Computed values

r2SCAN predicts that CoIn3Ni4 (space group #123) has a cell volume per atom of 14 Å³ per atom.